Calculated properties

| crystal | symmetry | system | functional | remark | result |
|---|---|---|---|---|---|
| adlayer of Me-amd on Al-terminated θ-CuAl2(001) | - | 1.83 nm² cell, Me-amd: N,N'-dimethylacetamidinate | rev-vdW-DF2 | - | work function (3.8 per nm²) 1.83 eV; mean Bader charge per adsorbate (3.8 per nm²) -1.01 e |
| one manganese atom on free-standing graphene with a six-atom hole (one ring) whose 6 rim atoms are replaced by oxygen | - | where it lands, in a periodic sheet of 66 atoms | r2SCAN+rVV10 | - | work function (on the atom's side) 4.02 eV |
| one Mo atom on free-standing monolayer 1T-TiS2 with two S vacancies, one in each face and as close as they can be | - | where it lands, in a periodic sheet of 46 atoms | r2SCAN+rVV10 | - | work function (on the atom's side) 5.26 eV |
| an adlayer of atomic C on Co/Si-terminated CoSi2(110) | - | 1.21 nm² cell | rev-vdW-DF2 | the surface itself rearranges; lies above a mixture of thinner and denser layers in rev-vdW-DF2 | work function (4.9 per nm²) 5.08 eV; mean Bader charge per adsorbate (4.9 per nm²) -1.99 e |
| Zn on Nb(100) in pseudomorphic registry | - | 1 monolayer | r2SCAN+rVV10 | - | work function 4.51 eV; shortest distance from the first layer to substrate Nb 2.75 Å; Bader charge per atom of the first layer -0.36 e; magnitude of the top layer's Hirshfeld spin moment per atom 0.00 μB |
| scandium trialuminide | Pm-3m | isolated 0.72 nm thick (110) slab, 5 atomic layers, both faces Al-terminated, with 4.2 Cl atoms/nm² adsorbed in an ordered layer on the top face | PBEsol on rescaled r2SCAN geometries | this method missed its lab check on elements' work functions | work function (mean of the top and bottom faces) 4.21 eV |
| cobalt | P63/mmc | isolated 0.99 nm thick (0001) slab, 5 atomic layers | PBEsol | this method missed its lab check on elements' work functions | work function 5.09 eV |
| an adlayer of acac on Al-terminated RuAl(100) | - | 1.07 nm² cell, acac: acetylacetonate | rev-vdW-DF2 | lies above a mixture of thinner and denser layers in rev-vdW-DF2 | work function (1.9 per nm²) 2.71 eV; mean Bader charge per adsorbate (1.9 per nm²) -1.14 e |
| an adlayer of SiCl on Si-terminated HfSi(210) (axes b < c < a) | - | 1.07 nm² cell | rev-vdW-DF2 | - | work function (0.9 per nm²) 4.64 eV; mean Bader charge per adsorbate (0.9 per nm²) -0.53 e; work function (3.7 per nm²) 5.03 eV; mean Bader charge per adsorbate (3.7 per nm²) -0.41 e; work function (4.7 per nm²) 4.97 eV; mean Bader charge per adsorbate (4.7 per nm²) -0.39 e |
| pseudomorphic Ag on Rh(100) | - | 3 monolayers | r2SCAN+rVV10 | - | work function 4.44 eV; shortest distance from the first layer to substrate Rh 2.86 Å; Bader charge per atom of the first layer 0.03 e; magnitude of the top layer's Hirshfeld spin moment per atom 0.00 μB; top layer's d-band centre relative to the Fermi level -4.55 eV |
| W on Ir(111) in pseudomorphic registry | - | 2 monolayers | r2SCAN+rVV10 | - | work function 5.53 eV; shortest distance from the first layer to substrate Ir 2.68 Å; Bader charge per atom of the first layer 0.44 e; magnitude of the top layer's Hirshfeld spin moment per atom 0.00 μB; top layer's d-band centre relative to the Fermi level 0.21 eV |
| an adlayer of atomic Si on Si-terminated C49-TiSi2(021) (axes a < c < b) | - | 1.36 nm² cell | rev-vdW-DF2 | lies above a mixture of thinner and denser layers in rev-vdW-DF2 | work function (11.1 per nm²) 4.83 eV; mean Bader charge per adsorbate (11.1 per nm²) -0.05 e |
| an adlayer of cod on Al/Ir-terminated IrAl(110) | - | 1.02 nm² cell, cod: 1,5-cyclooctadiene | rev-vdW-DF2 | - | work function (1.0 per nm²) 4.00 eV; mean Bader charge per adsorbate (1.0 per nm²) -0.40 e; work function (2.0 per nm²) 4.07 eV; mean Bader charge per adsorbate (2.0 per nm²) -0.23 e; work function (2.9 per nm²) 3.82 eV; mean Bader charge per adsorbate (2.9 per nm²) -0.24 e |
| single Y atom on freestanding 1H-TaS2 monolayer with one S vacancy in the top S layer | - | where it lands from above, in a periodic sheet of 47 atoms | rev-vdW-DF2 | - | work function (on the atom's side) 5.03 eV |
| ruthenium | P63/mmc | isolated 1.76 nm thick (11-20) slab, 13 atomic layers | r2SCAN | this method missed its lab check on elements' work functions; magnetic here, unlike the bulk, perhaps spuriously | work function 4.34 eV |
| atomic C overlayer on the Al-Co co-terminated (110) face of CoAl | - | 0.91 nm² cell | rev-vdW-DF2 | - | work function (6.6 per nm²) 5.21 eV; mean Bader charge per adsorbate (6.6 per nm²) -1.19 e |
| adlayer of chd on Ir(211) | - | 1.82 nm² cell, chd: 1,3-cyclohexadiene | rev-vdW-DF2 | - | work function (0.5 per nm²) 4.92 eV; mean Bader charge per adsorbate (0.5 per nm²) -0.01 e; work function (1.1 per nm²) 4.49 eV; mean Bader charge per adsorbate (1.1 per nm²) -0.06 e; work function (1.6 per nm²) 4.19 eV; mean Bader charge per adsorbate (1.6 per nm²) -0.10 e |
| iridium monosilicide | Pnma | isolated 0.42 nm thick (101) slab, 6 atomic layers, both faces Ir-terminated and cut 0.21 Å above the next Si layer | RPBE on rescaled r2SCAN geometries | this method missed its lab check on elements' work functions; partly reconstructed from the ideal cut | work function 4.92 eV |
| an adlayer of SiF on Si-terminated TiSi(210) (axes b < c < a) | - | 0.97 nm² cell | rev-vdW-DF2 | at best metastable in rev-vdW-DF2 | work function (14.4 per nm²) 6.54 eV; mean Bader charge per adsorbate (14.4 per nm²) -0.18 e |
| pseudomorphic Zn on Rh(100) | - | 3 monolayers | r2SCAN+rVV10 | - | work function 4.59 eV; shortest distance from the first layer to substrate Rh 2.62 Å; Bader charge per atom of the first layer 0.23 e; magnitude of the top layer's Hirshfeld spin moment per atom 0.00 μB |
| tantalum nitride | P-6m2 | free-standing [2-1-10] nanowire (d = 0.75 nm), 12 atoms per repeat, as Ta6N6 | r2SCAN | this method missed its lab check on elements' work functions; magnetic here, unlike the bulk, perhaps spuriously | work function 4.58 eV |
| molybdenum phosphide | P-6m2 | isolated 1.43 nm thick (0001) slab, 9 atomic layers, both faces Mo-terminated | PBEsol on rescaled r2SCAN geometries | this method missed its lab check on elements' work functions | work function 4.17 eV |
| CH3C on Ti5Si3(0001) with mixed Si/Ti termination | - | 1.44 nm² cell | rev-vdW-DF2 | - | work function (4.2 per nm²) 3.51 eV; mean Bader charge per adsorbate (4.2 per nm²) -1.51 e |
| ruthenium monosilicide | Pm-3m | isolated 0.41 nm thick (110) slab, 2 atomic layers | RPBE on rescaled r2SCAN geometries | this method missed its lab check on elements' work functions | work function 4.61 eV |